Calculated properties

We ran r²SCAN on Bi<sub>2</sub>O<sub>3</sub> (No. 114) and found that its net spin moment is 0.0 μ_B/atom.

We ran HSE06 on SrLa<sub>2</sub>O<sub>4</sub> (No. 166) and found that its net spin moment is 0.0 μ_B/atom.

When orthorhombic LaGaO3 (Pnma) is calculated with r²SCAN, the net spin moment is 0.0 μ_B/atom.

When ordered Sn<sub>0.875</sub>Ge<sub>0.125</sub>O<sub>2</sub> (No. 71) is calculated with HSE06, the net spin moment is 0.0 μ_B/atom.

We ran r2SCAN+rVV10 on Mg<sub>5</sub>Pd<sub>5</sub>Sb (No. 156) and found that its net spin moment is 0.0 μ_B/atom.

We ran r²SCAN on TlSr<sub>2</sub>LaHf<sub>2</sub>Zr<sub>2</sub>O<sub>12</sub> (No. 1) and found that its net spin moment is 0.0 μ_B/atom.

We ran r2SCAN+rVV10 on Be2(BO3)(OH)·H2O (P1) and found that its net spin moment is 0.0 μ_B/atom.

When Ta<sub>6</sub>MnFe<sub>17</sub>Ga<sub>8</sub> (No. 107) is calculated with r²SCAN (remark: the magnetic order is undecided), the net spin moment is 0.0 μ_B/atom.